DFT results

* CuPt-ordered GaP0.5As0.5, on the lattice of Al2PAs: HSEsol calculated bandgap energy 1.54 eV [measured: unstrained GaP0.5As0.5 (alloy, F-43m): band gap 2.05 eV]
* SnMgO2, sheet: HSEsol (remark: doubtful) E_vac − E_CBM 1.09 eV